Q: What does r2SCAN+U give for tetragonal CsBa2Ti2F11 (I-4m2)?
A: The separation of the two highest valence bands in the VBM spin channel is 0.00 eV.

Task: estimate the r2SCAN result for BaCaAs2O7 (P-1).
Answer: minimum As–O interatomic distance 1.66 Å, minimum Ca–O interatomic distance 2.28 Å and minimum Ba–O interatomic distance 2.64 Å

Task: estimate the r2SCAN+U result for monoclinic MgScVO4 (C2/m).
Answer: electron effective mass m* 22.00 m_0

Q: What does r2SCAN give for tetragonal HfTaFe2 (P4/mmm)?
A: The Hf-site V_zz is -6.97 ×10²¹ V/m², the quadrupole asymmetry parameter for hafnium is 0.82, the Hf quadrupolar coupling magnitude is 568 MHz, the maximum hafnium nuclear quadrupole resonance (NQR) frequency is 113 MHz, the Ta-site V_zz is -4.23 ×10²¹ V/m² and the quadrupole asymmetry parameter for tantalum is 0.26.

Q: What does r2SCAN+rVV10 give for triclinic Dy7C2OI12 (P-1)?
A: The mean Bader atomic volume of dysprosium is 16.9 Å3, the mean Bader atomic volume of carbon is 14.9 Å3, the mean Bader atomic volume of oxygen is 12.3 Å3 and the mean Bader atomic volume of iodine is 47.8 Å3.

Q: What does r2SCAN give for tetragonal Y2PdPt (P4/mmm)?
A: The avg. Bader charge (Y) is 1.70 e, the avg. Bader charge (Pd) is -1.50 e and the avg. Bader charge (Pt) is -1.91 e.

Task: estimate the r2SCAN result for monoclinic YPd2Au8 (C2/m).
Answer: interband imaginary permittivity ε″ at 3 eV 11 and interband imaginary permittivity ε″ at 5 eV 6.3

Q: What does r2SCAN+rVV10 give for C24H28B2N16O2Sr (P-1)?
A: The electron DOS effective mass is 10 m_0, the 300 K effective density of conduction-band states N_C is 7.9e+20 cm⁻³, the energy separation to the next conduction band is 0.00 eV, the effective mass (holes) is 5.1 m_0, the hole DOS effective mass is 4.3 m_0 and the effective density of states in the valence band at room temperature is 2.3e+20 cm⁻³.